First-principles data

InAl3P3Sb in Pmm2, -1.5% biaxial strain in the (001) plane by r2SCAN-L → elastic strain energy 3.962 meV per atom, average in-plane stress (σxx + σyy)/2 (tensile > 0) -1.751 GPa
Co6Zn3Si2Ge in Cmmm by DFT (r2SCAN) (remark: without LO-TO splitting) → highest optical phonon frequency at Γ 378 cm-1
Cu2MnZrSe4 in Fmm2 by optPBE-vdW → atomic volume 24.4 A^3/atom
AlBN2 in Pmc2_1 by PET-OMat-S (machine-learned potential) → directionally averaged lattice thermal conductivity κL at 300 K 48.69 W/m-K, average lattice thermal conductivity of the isotopically pure crystal at 300 K 49.43 W/m-K
CsCl-type PdAl by MS1 → calculated band gap Eg 0.00 eV
Na3VS2Se2 in Cmm2 by DFT-PBEsol → average electron effective mass 2.84 m0
intermetallic Mo2RuAl in P4mm by PET-OMAD-S (machine-learned potential) (remark: without LO-TO splitting) → highest optical phonon frequency at Γ 335 cm-1
InGa4As2Sb3 in R3m, -1.5% [0001] uniaxial strain by PET-OMat-S (machine-learned potential) → elastic strain energy 1.820 meV per atom, uniaxial stress σ (positive in tension) -1.344 GPa
barium selenide BaSe in Fm-3m, keeping the PbSe lattice by DFT-PBEsol → average nearest-neighbour interatomic distance 3.051 Å, avg. NN distance at the Ba site (6 neighbors) 3.051 Å
KPN2 in Fd-3m, keeping the RbPN2 lattice by HSE06+BSE → n(589 nm) with excitonic effects 2.032
InAl2As3 in Imm2 by DFT-PBEsol → average electron effective mass 0.07 m0
NbZr2C in Cmcm by HSEsol (remark: without LO-TO splitting) → highest optical phonon frequency at Γ 525 cm-1
NaLiO2 in P-6m2 by TPSS → direction-averaged hole mass mh (harmonic mean) 2.379 m0
hafnium tin sulfide HfSnS4 in C2/c by rVV10 → lowest zone-center optical phonon frequency (negative if imaginary) 35.77 cm-1
Cd2HfO4 in Cmmm by MACE-MPA-0 (machine-learned potential) → formation energy from the elements -2.17 eV per atom
potassium silver gold chloride K3AgAu2Cl6 in C2/m by DFT-PBEsol → Au–neighbour distance averaged over the 2 closest atoms 2.254 Å, Ag–neighbour distance averaged over the 2 closest atoms 2.299 Å